Simulation summary

Q: What does LAK on r2SCAN geometries give for a Ga atom (bonded to 4 O at 1.82 to 1.85 Å) in a-InGaZnO4 obtained at a quenching rate of 3 K ps⁻¹ (non-defective cell, melt-quench realization 3) (remark: such values missed their lab check; a learned potential made the glass; the sign means little, as η is near 1)?
A: The quadrupole interaction constant C_Q of the ⁷¹Ga nucleus is -9.0 MHz.